Simulation summary

DFT-HSE06 gives FeGa$_{2}$ [Fddd, orthorhombic] a calculated smallest direct gap of 1.140 eV.